Na₄TeO₅ (space group P-1), under biaxial strain of +3.6% in the (001) plane; PBEsol; longest O–X distance (X = first-shell neighbor): 2.085 Å; (001) out-of-plane strain: -1.494 %